Relaxed structures from a DFT study of N on O's site near the interface of amorphous HfO2 on amorphous In3GaZn2O8

They can include metastable forms and reference structures, such as a clean host or a free molecule. Learned potentials proposed many of the starting structures, and made any amorphous part.

A periodic cell (Ga10Hf40In30NO159Zn20, charge +4, net moment 1 μB), relaxed in r2SCAN:
260
Lattice="11 0 0 0 11 0 0 0 26.6804" pbc="T T T"
O 7.874 0.903 0.05
O 4.355 5.732 0.332
In 1.701 9.245 0.256
O 5.063 0.023 0.528
Ga 0.829 4.09 0.746
O 3.446 8.248 0.714
O 10.482 5.399 0.921
In 9.626 1.831 0.951
Zn 4.984 1.902 1.054
O 0.348 7.8 1.147
O 6.999 5.33 1.429
Zn 6.892 7.39 1.458
O 7.421 9.601 1.49
O 8.814 7.347 1.632
In 9.662 9.368 1.78
O 0.567 2.616 1.927
In 4.785 9.499 1.934
O 0.697 10.22 1.909
In 1.869 0.957 1.98
O 1.918 5.064 1.985
Zn 7.151 0.459 2.057
In 3.631 6.504 2.098
O 9.157 0.367 2.449
O 3.546 2.171 2.411
Zn 5.886 4.127 2.394
In 8.869 5.235 2.358
Ga 0.705 6.46 2.422
O 6.392 2.28 2.483
O 9.115 3.171 2.785
O 5.365 7.621 2.758
O 3.116 10.423 2.951
Zn 3.006 3.808 3.284
O 2.094 7.347 3.299
O 5.804 10.733 3.43
O 4.592 5.018 3.463
O 10.47 5.917 3.673
In 1.52 9.257 3.712
Zn 4.249 0.872 3.806
Zn 7.687 2.386 3.944
O 10.242 9.084 3.892
In 0 3.348 3.974
O 0.664 1.241 4.254
O 7.855 5.591 4.281
In 9.905 0.115 4.497
In 5.74 6.552 4.644
In 9.214 7.377 4.667
O 1.846 3.957 4.785
O 7.967 0.685 4.938
O 7.243 8.048 4.926
In 6.604 9.932 5.23
O 3.486 1.371 5.457
O 9.822 3.625 5.65
O 7.059 3.082 5.712
O 3.831 6.925 5.665
Ga 8.163 4.591 5.839
O 1.833 9.36 5.767
In 1.524 1.066 6.21
In 2.62 5.276 6.179
O 4.72 9.74 6.254
O 6.23 5.437 6.398
O 10.601 0.019 6.513
Ga 3.342 8.493 6.505
O 9.923 7.873 6.552
Ga 4.258 0.437 6.855
Zn 5.534 3.592 6.857
In 7.634 1.363 6.958
Zn 0.289 9.162 6.972
O 7.374 10.315 7.155
O 5.554 1.624 7.396
O 3.883 4.258 7.491
O 8.802 5.269 7.455
O 1.08 5.449 7.524
In 10.598 3.932 7.673
O 2.756 0.303 7.886
O 0.84 2.199 7.921
Ga 9.159 7.012 7.942
O 9.074 2.303 8.056
Zn 6.369 6.046 8.206
O 2.842 8.089 8.238
In 10.33 0.571 8.569
O 7.547 7.51 8.746
O 6.328 4.071 8.799
O 0.507 9.763 8.854
Zn 1.509 6.712 8.985
In 6.985 9.602 9.032
Zn 2.166 1.911 9.31
O 10.429 6.969 9.287
Zn 5.399 1.26 9.412
In 2.653 9.785 9.509
In 4.345 4.449 9.627
O 4.962 10.339 9.585
O 7.277 1.127 9.653
In 8.008 3.289 9.677
O 9.053 9.962 9.656
O 10.021 4.192 9.825
O 3.996 2.423 9.87
O 5.311 6.424 9.867
O 2.68 5.644 10.246
Ga 10.533 8.764 10.232
O 10.285 1.221 10.555
O 2.265 0.45 10.715
O 1.346 8.009 10.693
Ga 9.815 5.883 10.798
In 7.028 7.069 11.057
In 3.777 7.194 11.137
In 8.447 0.355 11.187
O 1.681 2.972 11.166
O 8.023 5.224 11.237
O 6.713 9.143 11.161
O 9.162 7.628 11.335
In 10.661 3.04 11.602
O 3.553 9.163 11.598
Ga 5.171 10.117 11.585
Zn 0.722 0.375 11.824
N 8.37 2.745 11.792
In 3.56 1.904 11.913
O 10.788 9.675 12.041
O 4.111 4.075 12.072
In 2.07 4.784 12.133
O 5.467 0.906 12.206
O 10.887 5.213 12.186
O 5.419 6.789 12.564
In 1.369 8.36 12.773
Zn 8.085 4.268 12.988
O 10.829 1.541 13.127
In 9.165 8.758 13.129
O 8.158 10.724 13.102
O 2.602 6.597 13.181
Ga 5.01 5.114 13.271
O 2.639 0.983 13.556
O 5.251 9.871 13.655
O 6.439 4.159 13.865
O 10.745 7.494 13.869
O 1.249 3.921 13.969
Zn 5.903 8.064 14.032
O 7.749 7.654 14.074
Hf 6.355 0.489 14.227
Zn 3.414 10.349 14.325
O 9.261 4.566 14.45
Hf 0.015 5.595 14.403
Zn 9.762 0.697 14.63
Hf 1.219 2.001 14.686
O 2.252 8.776 14.661
O 4.31 5.319 14.992
O 5.229 1.996 15.123
O 0.47 10.926 15.318
O 8.046 0.625 15.4
Hf 3.148 7.016 15.353
Zn 8.28 6.736 15.639
O 10.467 2.376 15.664
O 4.891 8.017 15.691
Hf 5.796 3.974 15.84
O 1.489 5.945 15.854
O 5.84 10.793 16.146
O 2.47 2.382 16.223
O 9.984 5.947 16.313
O 3.112 10.735 16.265
Hf 9.351 3.812 16.417
O 6.856 5.572 16.449
O 7.493 2.945 16.489
Hf 1.357 9.759 16.653
Hf 4.314 1.234 16.839
O 7.614 8.043 17.04
Hf 5.782 9.034 17.203
Hf 7.785 0.997 17.348
O 2.502 7.869 17.294
O 4.576 3.489 17.376
O 10.793 8.329 17.363
O 0.171 4.122 17.595
Hf 0.672 6.471 17.686
O 9.47 10.758 17.66
Hf 2.079 3.356 17.908
O 8.676 4.749 18.215
O 5.925 1.324 18.284
O 9.251 2.175 18.256
Hf 9.04 8.868 18.323
Hf 6.938 6.198 18.372
O 5.289 7.445 18.452
O 4.47 9.958 18.536
O 7.215 10.097 18.529
O 1.29 10.704 18.453
O 3.366 1.885 18.671
O 2.192 5.225 18.731
O 0.918 2.176 19.132
Hf 10.505 0.59 19.234
O 6.095 4.779 19.326
Hf 5.232 2.998 19.449
Hf 3.553 8.201 19.373
Hf 10.166 3.682 19.482
O 10.668 5.864 19.496
O 8.354 7.218 19.465
O 1.452 7.732 19.722
O 10.01 9.529 19.987
Hf 2.512 0.68 20.086
Hf 5.918 10.743 20.068
O 6.818 2.393 20.505
O 4.513 1.068 20.731
O 9.856 1.956 20.722
O 8.736 4.475 20.707
Hf 1.538 5.805 20.657
O 3.616 6.629 20.663
O 2.708 9.705 20.729
O 5.095 9.085 20.922
O 0.651 0.191 21.006
O 4.284 3.72 21.12
O 0.525 4.005 21.065
Hf 9.284 6.339 21.13
Hf 0.686 9.089 21.201
O 7.351 10.688 21.411
O 2.307 1.932 21.719
O 0.087 6.983 21.875
Hf 7.502 3.465 21.972
Hf 0.34 2.128 22.108
O 8.028 7.613 22.082
Hf 4.397 5.509 22.214
O 6.415 5.192 22.36
O 2.267 5.65 22.544
Hf 3.907 9.137 22.592
Hf 4.144 2.164 22.653
Hf 8.201 9.525 22.668
O 1.956 8.565 22.821
O 10.213 9.417 22.801
O 4.175 0.042 23.117
O 8.856 5.348 23.072
O 6.189 2.366 23.264
O 8.871 2.603 23.301
O 4.812 7.367 23.276
O 4.037 4.064 23.617
O 0.609 0.666 23.74
O 0.43 3.244 23.831
Hf 7.254 6.565 23.776
Hf 1.35 6.87 23.829
O 7.257 8.627 24.267
O 8.591 10.906 24.299
Hf 9.717 4.189 24.549
O 3.217 1.854 24.571
Hf 7.49 1.715 24.685
Hf 10.503 10.248 24.698
O 6.123 0.176 24.92
O 10.929 5.899 24.905
O 3.757 9.194 24.858
O 5.761 5.788 24.994
O 2.807 6.308 25.062
O 0.572 8.493 25.245
Hf 4.116 0.12 25.254
Hf 1.177 1.897 25.285
O 8.395 6.234 25.491
O 8.07 3.463 25.563
Hf 3.862 4.305 25.59
Hf 4.487 7.37 25.578
Hf 7.282 9.857 26.014
O 10.824 0.569 26.216
O 10.61 3.126 26.215
O 9.279 9.127 26.227
O 5.318 3.149 26.337
O 2.178 3.504 26.306
Zn 6.785 4.704 26.293
Hf 10.022 7.087 26.337
O 2.376 0.301 26.512
O 6.042 8.299 26.597

A periodic cell (Ga10Hf40In30NO159Zn20, charge +4, net moment 1 μB), relaxed in r2SCAN:
260
Lattice="11 0 0 0 11 0 0 0 26.6804" pbc="T T T"
O 4.375 5.749 0.332
In 1.74 9.258 0.259
O 5.092 0.019 0.498
Ga 0.857 4.094 0.741
O 3.486 8.265 0.728
In 9.64 1.844 0.92
O 10.535 5.406 0.914
Zn 5.066 1.882 1.058
O 0.421 7.796 1.135
O 7.021 5.311 1.417
Zn 6.924 7.395 1.415
O 7.439 9.652 1.477
O 8.872 7.341 1.584
In 9.637 9.383 1.781
O 0.609 2.619 1.908
In 4.88 9.511 1.932
O 0.721 10.221 1.908
In 1.909 0.961 1.957
O 1.961 5.058 1.989
In 3.671 6.519 2.106
Zn 7.238 0.437 2.207
In 8.901 5.264 2.32
O 9.268 0.406 2.432
O 3.586 2.176 2.413
Zn 5.91 4.123 2.397
Ga 0.751 6.46 2.408
O 6.427 2.28 2.472
O 9.171 3.201 2.736
O 5.407 7.622 2.765
O 3.158 10.428 2.927
Zn 3.033 3.813 3.28
O 2.134 7.329 3.33
O 4.615 5.024 3.463
O 5.799 10.72 3.506
O 10.535 5.903 3.672
In 1.575 9.253 3.671
Zn 4.271 0.886 3.8
Zn 7.759 2.451 3.882
In 0.029 3.39 3.931
O 10.3 9.079 3.911
O 7.927 5.609 4.232
O 0.749 1.286 4.257
In 10.001 0.143 4.435
In 5.805 6.553 4.608
In 9.28 7.362 4.664
O 8.035 0.664 4.819
O 1.87 3.939 4.806
O 7.322 8.044 4.935
In 6.657 9.906 5.218
O 3.586 1.363 5.504
O 7.058 3.082 5.623
O 9.806 3.638 5.598
O 3.881 6.909 5.707
Ga 8.106 4.635 5.831
O 1.905 9.388 5.752
In 1.615 1.075 6.191
In 2.639 5.268 6.181
O 6.346 5.484 6.317
O 4.817 9.703 6.373
O 10.674 0.038 6.481
Ga 3.392 8.491 6.489
O 9.939 7.848 6.613
In 7.685 1.38 6.756
Zn 5.505 3.559 6.818
Ga 4.368 0.435 6.888
Zn 0.309 9.172 6.871
O 7.541 10.328 7.108
O 5.692 1.55 7.487
In 10.646 3.92 7.531
O 3.829 4.205 7.483
O 8.872 5.213 7.499
O 1.033 5.511 7.51
O 2.869 0.333 7.939
O 0.875 2.205 7.92
O 9.109 2.246 7.955
Ga 9.136 6.967 7.963
Zn 6.192 6.083 8.067
O 2.878 8.088 8.241
In 10.376 0.599 8.521
O 6.326 4.106 8.719
O 7.495 7.45 8.762
O 0.635 9.827 8.765
Zn 1.639 6.665 8.925
In 7.088 9.565 8.934
Zn 2.203 1.883 9.321
Zn 5.524 1.249 9.473
In 8.004 3.188 9.46
In 4.315 4.375 9.532
O 10.298 7.091 9.463
In 2.825 9.796 9.485
O 9.118 9.898 9.584
O 5.212 10.296 9.636
O 5.107 6.45 9.72
O 4.048 2.353 9.927
O 9.866 4.16 9.928
O 7.376 1.239 9.976
Ga 10.746 8.871 10.065
O 2.631 5.519 10.269
O 10.23 1.242 10.543
O 2.239 0.365 10.722
O 1.424 7.999 10.71
Ga 9.959 5.814 10.768
In 6.73 6.981 10.874
O 1.643 2.863 11.157
In 3.585 7.141 11.177
In 8.576 0.149 11.251
O 6.959 9.047 11.283
O 6.597 4.565 11.38
O 3.706 9.138 11.476
N 7.627 3.895 11.591
Ga 5.333 10.032 11.633
In 10.635 3.008 11.67
O 8.571 6.58 11.737
Zn 0.7 0.353 11.821
In 3.557 1.792 11.94
O 10.568 9.519 11.883
O 4.057 3.917 12.225
In 2.095 4.635 12.177
O 10.962 5.16 12.155
O 5.473 0.837 12.271
O 5.27 6.735 12.535
In 1.194 8.307 12.807
In 8.88 8.528 12.956
O 10.702 1.449 13.105
O 2.416 6.523 13.199
O 8.21 10.592 13.201
Ga 5 5.024 13.301
Zn 8.019 5.376 13.399
O 2.551 0.863 13.528
O 5.287 9.771 13.65
O 10.543 7.417 13.754
O 1.175 3.791 13.961
O 6.524 4.351 14.016
O 7.645 7.338 14.12
Zn 5.81 7.933 14.071
Hf 6.297 0.478 14.282
Zn 3.415 10.268 14.313
O 9.376 4.436 14.38
Hf 0.058 5.542 14.383
O 2.201 8.737 14.581
Zn 9.678 0.539 14.658
Hf 1.147 1.87 14.725
O 4.25 5.319 14.997
O 5.216 2.03 15.14
Hf 3.092 6.997 15.35
O 0.404 10.83 15.286
O 7.959 0.67 15.442
O 10.419 2.266 15.69
O 4.823 8.005 15.723
Hf 5.778 4.021 15.918
O 1.469 5.888 15.851
Zn 8.306 6.801 15.851
O 5.699 10.757 16.101
O 2.417 2.353 16.202
O 3.037 10.724 16.226
O 9.985 5.934 16.257
Hf 9.376 3.782 16.398
O 7.479 3.008 16.533
O 6.777 5.649 16.533
Hf 1.314 9.735 16.703
Hf 4.246 1.227 16.828
O 7.59 8.136 17.043
O 2.399 7.875 17.22
Hf 5.731 9.051 17.224
Hf 7.772 1.065 17.398
O 4.462 3.538 17.394
O 10.724 8.323 17.381
O 0.169 4.129 17.562
Hf 0.652 6.472 17.692
O 9.443 10.798 17.682
Hf 2.095 3.381 17.89
O 5.881 1.356 18.231
O 8.681 4.789 18.167
O 9.248 2.223 18.25
Hf 9.009 8.916 18.373
Hf 6.894 6.213 18.456
O 5.267 7.475 18.483
O 4.43 9.989 18.53
O 7.172 10.149 18.532
O 1.259 10.718 18.452
O 3.337 1.871 18.653
O 2.17 5.248 18.721
O 0.916 2.211 19.124
Hf 10.496 0.632 19.247
O 6.064 4.768 19.344
Hf 5.192 2.992 19.465
Hf 10.168 3.726 19.478
O 10.663 5.895 19.477
O 8.339 7.249 19.475
Hf 3.569 8.244 19.469
O 1.478 7.768 19.729
O 9.997 9.568 20.006
Hf 2.487 0.722 20.117
Hf 5.897 10.77 20.09
O 6.813 2.37 20.461
O 4.494 1.104 20.722
O 9.839 2 20.706
O 8.702 4.51 20.66
Hf 1.544 5.831 20.671
O 3.629 6.628 20.675
O 2.69 9.758 20.76
O 5.054 9.093 20.908
O 0.624 0.227 21.009
O 4.278 3.736 21.131
O 0.503 4.046 21.064
Hf 9.287 6.355 21.155
Hf 0.678 9.115 21.227
O 7.313 10.675 21.428
O 2.288 1.967 21.732
Hf 7.506 3.456 21.945
O 0.101 7.005 21.854
Hf 0.307 2.158 22.132
O 8.027 7.626 22.078
Hf 4.417 5.525 22.25
O 6.434 5.194 22.359
O 2.273 5.666 22.547
Hf 3.898 9.159 22.638
Hf 4.147 2.187 22.672
Hf 8.209 9.534 22.69
O 1.959 8.581 22.826
O 10.229 9.409 22.802
O 8.89 5.375 23.042
O 4.19 0.065 23.109
O 6.201 2.371 23.219
O 8.915 2.625 23.247
O 4.82 7.391 23.271
O 4.049 4.078 23.63
O 0.608 0.692 23.725
O 0.457 3.276 23.828
Hf 7.282 6.581 23.798
Hf 1.369 6.881 23.858
O 7.296 8.636 24.278
O 8.632 10.928 24.259
Hf 9.731 4.226 24.544
O 3.23 1.863 24.567
Hf 7.531 1.71 24.663
Hf 10.521 10.258 24.707
O 6.148 0.19 24.899
O 10.95 5.914 24.909
O 3.761 9.213 24.856
O 5.775 5.804 24.986
O 2.822 6.318 25.065
O 0.601 8.508 25.245
Hf 4.145 0.14 25.26
Hf 1.192 1.911 25.277
O 8.061 3.505 25.479
O 8.439 6.232 25.474
Hf 3.878 4.322 25.608
Hf 4.513 7.39 25.596
Hf 7.296 9.902 26.078
O 10.866 0.575 26.206
O 10.617 3.14 26.196
O 9.304 9.15 26.214
O 5.32 3.155 26.339
O 2.193 3.512 26.295
Zn 6.786 4.692 26.292
Hf 10.049 7.116 26.357
O 2.404 0.319 26.506
O 7.931 0.966 26.635
O 6.049 8.306 26.57

A periodic cell (Ga10Hf40In30NO159Zn20, charge +2, net moment 1 μB), relaxed in r2SCAN:
260
Lattice="11 0 0 0 11 0 0 0 26.6804" pbc="T T T"
O 4.371 5.751 0.34
In 1.736 9.263 0.256
O 5.084 0.025 0.507
Ga 0.861 4.098 0.741
O 3.478 8.268 0.734
In 9.643 1.851 0.929
O 10.537 5.413 0.919
Zn 5.068 1.89 1.059
O 0.414 7.808 1.141
O 7.018 5.318 1.426
Zn 6.924 7.404 1.417
O 7.436 9.656 1.481
O 8.871 7.349 1.6
In 9.633 9.395 1.783
O 0.606 2.629 1.915
In 4.877 9.514 1.934
O 0.717 10.233 1.904
In 1.905 0.97 1.957
O 1.958 5.062 1.994
In 3.666 6.522 2.11
Zn 7.235 0.444 2.212
In 8.899 5.272 2.325
O 9.261 0.418 2.445
O 3.583 2.185 2.405
Zn 5.91 4.131 2.408
Ga 0.746 6.466 2.406
O 6.422 2.287 2.485
O 9.164 3.209 2.741
O 5.401 7.626 2.763
O 3.153 10.434 2.923
Zn 3.033 3.814 3.292
O 2.127 7.339 3.322
O 4.61 5.03 3.466
O 5.798 10.725 3.507
O 10.534 5.91 3.674
In 1.566 9.263 3.671
Zn 4.272 0.891 3.794
Zn 7.756 2.46 3.903
In 0.021 3.41 3.946
O 10.292 9.094 3.9
O 7.921 5.626 4.23
O 0.732 1.302 4.254
In 9.989 0.15 4.454
In 5.796 6.573 4.617
In 9.274 7.376 4.661
O 8.026 0.676 4.846
O 1.873 3.941 4.813
O 7.315 8.071 4.905
In 6.648 9.923 5.24
O 3.566 1.389 5.477
O 7.057 3.101 5.632
O 9.807 3.665 5.609
O 3.871 6.925 5.692
O 1.889 9.379 5.74
Ga 8.097 4.657 5.836
In 1.594 1.149 6.192
In 2.645 5.276 6.199
O 6.331 5.509 6.32
O 4.785 9.726 6.343
O 10.67 0.068 6.488
Ga 3.375 8.499 6.489
O 9.933 7.903 6.583
In 7.662 1.394 6.792
Zn 5.492 3.592 6.838
Ga 4.335 0.454 6.869
Zn 0.318 9.2 6.894
O 7.497 10.341 7.138
O 5.655 1.577 7.453
O 3.817 4.228 7.516
O 8.863 5.277 7.467
O 1.036 5.545 7.485
In 10.628 3.981 7.568
O 2.824 0.373 7.896
O 0.858 2.253 7.923
O 9.101 2.285 7.952
Ga 9.144 7.029 7.952
Zn 6.225 6.114 8.088
O 2.854 8.12 8.234
In 10.371 0.625 8.53
O 6.313 4.133 8.696
O 7.508 7.494 8.731
O 0.63 9.86 8.773
Zn 1.602 6.697 8.938
In 7.036 9.591 8.979
Zn 2.205 1.936 9.306
Zn 5.491 1.279 9.449
O 10.408 7.115 9.356
In 7.994 3.219 9.455
In 2.805 9.841 9.473
In 4.344 4.429 9.583
O 9.126 9.9 9.595
O 5.079 10.346 9.585
O 5.142 6.515 9.734
O 7.357 1.186 9.857
O 4.041 2.394 9.908
O 9.937 4.25 9.852
Ga 10.742 8.891 10.086
O 2.634 5.568 10.275
O 10.194 1.289 10.526
O 2.212 0.426 10.695
Ga 10.008 5.896 10.748
O 1.398 8.004 10.719
In 6.803 6.99 10.938
In 8.54 0.176 11.218
O 1.672 2.928 11.153
In 3.632 7.172 11.17
O 6.833 9.127 11.175
N 7.643 3.904 11.434
O 6.644 4.787 11.434
O 8.756 6.958 11.545
O 3.629 9.174 11.5
In 10.663 3.051 11.584
Ga 5.254 10.084 11.607
Zn 0.723 0.385 11.885
In 3.542 1.839 11.933
O 10.64 9.593 11.912
O 4.079 3.971 12.159
In 2.112 4.689 12.211
O 10.939 5.173 12.17
O 5.441 0.87 12.259
O 5.303 6.776 12.546
In 1.253 8.336 12.806
In 8.99 8.57 12.988
O 10.664 1.527 13.096
O 8.182 10.643 13.144
Zn 8.161 3.897 13.241
Ga 5.187 4.997 13.189
O 2.476 6.561 13.193
O 2.459 0.883 13.484
O 5.2 9.813 13.649
O 10.632 7.442 13.792
O 1.174 3.829 13.978
O 6.447 3.95 13.986
Zn 5.808 7.996 14.048
O 7.652 7.677 14.189
Hf 6.272 0.438 14.303
Zn 3.348 10.319 14.308
Hf 0.027 5.559 14.418
O 9.314 4.462 14.5
Zn 9.677 0.55 14.646
O 2.217 8.727 14.616
Hf 1.088 1.922 14.75
O 4.357 5.304 14.905
O 5.126 1.919 15.174
Hf 3.134 6.957 15.315
O 0.4 10.83 15.282
O 7.966 0.562 15.43
O 10.37 2.289 15.705
Zn 8.29 6.727 15.678
O 4.843 7.966 15.72
O 1.507 5.862 15.841
Hf 5.735 3.944 15.902
O 2.381 2.305 16.231
O 10.015 5.951 16.238
O 3.033 10.687 16.238
O 5.742 10.701 16.154
O 6.859 5.517 16.441
O 7.436 2.883 16.494
Hf 9.293 3.813 16.523
Hf 1.306 9.7 16.693
Hf 4.256 1.133 16.883
O 7.63 7.965 17.102
O 2.417 7.841 17.23
Hf 5.795 8.93 17.235
Hf 7.776 0.996 17.378
O 4.451 3.47 17.394
O 10.752 8.293 17.394
O 0.168 4.113 17.589
Hf 0.656 6.435 17.682
O 9.46 10.737 17.678
Hf 2.081 3.337 17.912
O 8.66 4.723 18.229
O 5.905 1.303 18.294
O 9.256 2.152 18.251
Hf 7.082 6.046 18.402
Hf 9.021 8.856 18.378
O 5.287 7.411 18.475
O 4.46 9.946 18.514
O 7.2 10.074 18.53
O 1.263 10.687 18.456
O 3.341 1.836 18.682
O 2.184 5.214 18.732
O 0.915 2.175 19.146
Hf 10.494 0.607 19.236
O 5.976 4.793 19.325
Hf 3.607 8.188 19.424
Hf 5.203 2.998 19.466
Hf 10.092 3.727 19.471
O 10.697 5.896 19.517
O 8.352 7.232 19.532
O 1.498 7.75 19.744
O 10.011 9.53 20.016
Hf 2.487 0.694 20.13
Hf 5.893 10.734 20.057
O 6.819 2.423 20.49
O 4.509 1.07 20.742
O 9.822 1.982 20.711
O 8.713 4.532 20.736
Hf 1.543 5.807 20.661
O 3.629 6.607 20.686
O 2.706 9.735 20.76
O 5.065 9.063 20.905
O 0.623 0.211 21.017
O 4.276 3.712 21.148
O 0.491 4.026 21.07
Hf 9.305 6.373 21.171
Hf 0.696 9.096 21.213
O 7.316 10.671 21.406
O 2.294 1.948 21.743
O 0.117 7.008 21.891
Hf 7.496 3.475 21.977
Hf 0.307 2.162 22.104
O 8.033 7.636 22.111
Hf 4.412 5.513 22.239
O 6.428 5.206 22.382
O 2.271 5.652 22.556
Hf 3.903 9.148 22.616
Hf 4.152 2.17 22.668
Hf 8.206 9.548 22.686
O 1.965 8.583 22.841
O 10.223 9.417 22.808
O 4.198 0.047 23.119
O 8.881 5.397 23.096
O 6.199 2.372 23.251
O 8.91 2.628 23.272
O 4.814 7.386 23.284
O 4.049 4.069 23.636
O 0.611 0.688 23.73
O 0.453 3.269 23.826
Hf 7.275 6.598 23.811
Hf 1.365 6.879 23.844
O 7.28 8.66 24.285
O 8.626 10.939 24.268
Hf 9.741 4.218 24.544
O 3.228 1.852 24.569
Hf 7.529 1.722 24.683
Hf 10.519 10.263 24.699
O 6.145 0.2 24.917
O 10.944 5.92 24.917
O 3.75 9.21 24.867
O 5.768 5.804 25
O 2.816 6.316 25.073
O 0.592 8.512 25.25
Hf 4.141 0.133 25.261
Hf 1.192 1.91 25.271
O 8.074 3.514 25.505
O 8.412 6.279 25.512
Hf 3.883 4.327 25.607
Hf 4.501 7.391 25.596
Hf 7.293 9.904 26.08
O 10.861 0.584 26.208
O 10.626 3.145 26.203
O 9.301 9.161 26.223
O 5.328 3.16 26.341
O 2.198 3.513 26.297
Zn 6.792 4.708 26.298
Hf 10.046 7.125 26.358
O 2.4 0.321 26.511
O 6.039 8.314 26.578
O 7.928 0.973 26.655
